Simulation summary

According to PBEsol, BaGa4Sn intermetallic (space group P3m1) (remark: doubtful) has an energy of mixing from BaSn5 and BaGa5 in the P6/mmm structure of 15.16 meV/atom.